{"compound": "Sc2SbAsSTe5", "system": "sheet", "method": "DFT (LDA)", "remark": "doubtful: it includes the strain energy of another functional's geometry", "enthalpy of mixing from the two-dimensional end members Sc₂Sb₂STe₅ and Sc₂As₂STe₅ of the same structure type [meV atom⁻¹]": 8.805}